DFT results

- amorphous In-Ga-Zn-O (In:Ga:Zn = 1:3:6), O atom (neighbours Ga at 1.85 Å (which has 4 O), Zn at 1.93 Å (4 O), Zn at 1.99 Å (4 O), Zn at 2.13 Å (4 O)), quenched, defect-free, sample ID 4, 1 eV broadening applied, energy calibrant: measured ZnO peak: LAK with a full core hole on r²SCAN geometries (remark: not checked against measurements; a learned potential made the glass) peak cross-section of the O K-edge absorption (1st of 2 peaks) 1.39 Mb, peak cross-section of the O K-edge absorption (2nd of 2 peaks) 1.02 Mb
- low-density a-InGaZnO4 (ρ = 5.53 g/cm³), O atom (neighbours In at 2.07 Å (which has 6 O), In at 2.10 Å (5 O), In at 2.12 Å (5 O); 2.43 Å from the defect) at an O vacancy (charge +2; the missing O was bonded to 2 In, 1 Ga and 1 Zn; nearest metals Zn at 2.2 Å, In at 2.5 Å, In at 2.6 Å, Ga at 3.0 Å and Ga at 3.3 Å), 1 eV broadening, energies calibrated against the measured ZnO peak: r²SCAN with a full core hole (remark: not checked against measurements; a learned potential made the glass; includes a lasting rearrangement of the glass) peak cross-section of the O K-edge absorption (1st of 2 peaks) 0.79 Mb, peak cross-section of the O K-edge absorption (2nd of 2 peaks) 0.88 Mb
- amorphous In-Ga-Zn-O (In:Ga:Zn = 2:2:1), O atom (neighbours Zn at 1.98 Å (which has 4 O), In at 2.11 Å (5 O), Zn at 2.12 Å (5 O), In at 2.27 Å (6 O)), quenched, defect-free, sample ID 4, 1 eV broadening applied, energy calibrant: measured ZnO peak: LAK with a full core hole on r²SCAN geometries (remark: not checked against measurements; a learned potential made the glass) peak cross-section of the O K-edge absorption (1st of 3 peaks) 0.89 Mb, peak cross-section of the O K-edge absorption (2nd of 3 peaks) 0.71 Mb, peak cross-section of the O K-edge absorption (3rd of 3 peaks) 0.54 Mb
- amorphous In-Ga-Zn-O (In:Ga:Zn = 4:1:1), O atom (neighbours In at 2.16 Å (which has 6 O), In at 2.17 Å (6 O), In at 2.25 Å (5 O), In at 2.45 Å (6 O)), quenched, defect-free, sample ID 3, 1 eV broadening applied, energy calibrant: measured ZnO peak: r²SCAN with half a core hole (remark: not checked against measurements; a learned potential made the glass) peak cross-section of the O K-edge absorption (1st of 3 peaks) 1.41 Mb, peak cross-section of the O K-edge absorption (2nd of 3 peaks) 0.98 Mb, peak cross-section of the O K-edge absorption (3rd of 3 peaks) 0.42 Mb
- indium gallium oxide (amorphous, 1 In per 1 Ga), O atom (neighbours Ga at 1.88 Å (which has 5 O), In at 2.15 Å (5 O), In at 2.16 Å (5 O), In at 2.33 Å (7 O)), quenched, defect-free, sample ID 1, 1 eV broadening applied, energy calibrant: measured ZnO peak: LAK with a full core hole on r²SCAN geometries (remark: not checked against measurements; a learned potential made the glass) peak cross-section of the O K-edge absorption (1st of 3 peaks) 1.07 Mb, peak cross-section of the O K-edge absorption (2nd of 3 peaks) 0.75 Mb, peak cross-section of the O K-edge absorption (3rd of 3 peaks) 0.56 Mb
- amorphous In-Ga-Zn-O (In:Ga:Zn = 3:1:1), O atom (neighbours Ga at 1.87 Å (which has 4 O), Ga at 1.91 Å (4 O), In at 2.22 Å (6 O), In at 2.46 Å (6 O); 2.22 Å from the defect) at an O vacancy (charge +2; the missing O was bonded to 1 In and 2 Ga; nearest metals Ga at 2.0 Å, In at 2.1 Å, Ga at 2.3 Å, Zn at 2.7 Å and In at 3.4 Å), 1 eV broadening, energies calibrated against the measured ZnO peak: r²SCAN with half a core hole (remark: not checked against measurements; a learned potential made the glass) peak cross-section of the O K-edge absorption (1st of 2 peaks) 1.30 Mb, peak cross-section of the O K-edge absorption (2nd of 2 peaks) 1.23 Mb
- amorphous In-Ga-Zn-O (In:Ga:Zn = 2:1:1), O atom (neighbours In at 2.17 Å (which has 6 O), In at 2.18 Å (5 O), In at 2.19 Å (5 O), In at 2.24 Å (6 O)), quenched, defect-free, sample ID 3, 1 eV broadening applied, energy calibrant: measured ZnO peak: r²SCAN with half a core hole (remark: not checked against measurements; a learned potential made the glass) peak cross-section of the O K-edge absorption (1st of 3 peaks) 0.85 Mb, peak cross-section of the O K-edge absorption (2nd of 3 peaks) 0.85 Mb, peak cross-section of the O K-edge absorption (3rd of 3 peaks) 1.13 Mb
- amorphous In-Ga-Zn-O (In:Ga:Zn = 3:1:2), O atom (of a hydroxyl; neighbours In at 2.11 Å (which has 5 O), In at 2.14 Å (6 O); H at 0.988 Å; 0.99 Å from the defect) at interstitial H (charge +1; as a hydroxyl; nearest metals In at 2.4 Å, In at 2.6 Å, In at 2.8 Å, In at 2.9 Å and In at 3.4 Å), 1 eV broadening, energies calibrated against the measured ZnO peak: r²SCAN with a full core hole (remark: not checked against measurements; a learned potential made the glass) peak cross-section of the O K-edge absorption (the only peak) 1.13 Mb
- amorphous In2O3, O atom (neighbours In at 2.10 Å (which has 5 O), In at 2.10 Å (5 O), In at 2.10 Å (5 O); 3.16 Å from the defect) at an O vacancy (charge +2; the missing O was bonded to 3 In; nearest metals In at 2.1 Å, In at 2.1 Å, In at 2.3 Å, In at 3.5 Å and In at 3.6 Å), 1 eV broadening, energy scale calibrated to ZnO's measured peak: r²SCAN with a full core hole (remark: not checked against measurements; a learned potential made the glass; includes a lasting rearrangement of the glass) peak cross-section of the O K-edge absorption (1st of 2 peaks) 1.29 Mb, peak cross-section of the O K-edge absorption (2nd of 2 peaks) 0.62 Mb
- amorphous In-Ga-Zn-O (In:Ga:Zn = 1:3:2), O atom (neighbours Ga at 1.85 Å (which has 4 O), Zn at 2.10 Å (4 O), In at 2.11 Å (5 O)), quenched, defect-free, sample ID 2, 1 eV broadening applied, energy calibrant: measured ZnO peak: r²SCAN with a full core hole (remark: not checked against measurements; a learned potential made the glass) peak cross-section of the O K-edge absorption (1st of 2 peaks) 1.13 Mb, peak cross-section of the O K-edge absorption (2nd of 2 peaks) 0.43 Mb
- amorphous In-Zn oxide (In:Zn = 1:3), O atom (neighbours Zn at 1.94 Å (which has 4 O), Zn at 1.96 Å (4 O), Zn at 1.99 Å (5 O), Zn at 2.32 Å (5 O)), defect-free, quenched sample 4, 1 eV broadening, energy scale calibrated to ZnO's measured peak: LAK with a full core hole on r²SCAN geometries (remark: not checked against measurements; a learned potential made the glass) peak cross-section of the O K-edge absorption (1st of 2 peaks) 1.06 Mb, peak cross-section of the O K-edge absorption (2nd of 2 peaks) 0.63 Mb
- amorphous In-Ga-Zn oxide (In:Ga:Zn = 1:1:2), O atom (neighbours Zn at 1.93 Å (which has 4 O), Zn at 2.01 Å (4 O), Zn at 2.03 Å (4 O), In at 2.11 Å (5 O)), defect-free, quenched sample 2, 1 eV broadening, energy scale calibrated to ZnO's measured peak: r²SCAN with a full core hole (remark: not checked against measurements; a learned potential made the glass) peak cross-section of the O K-edge absorption (1st of 4 peaks) 1.17 Mb, peak cross-section of the O K-edge absorption (2nd of 4 peaks) 0.86 Mb, peak cross-section of the O K-edge absorption (3rd of 4 peaks) 0.45 Mb, peak cross-section of the O K-edge absorption (4th of 4 peaks) 0.44 Mb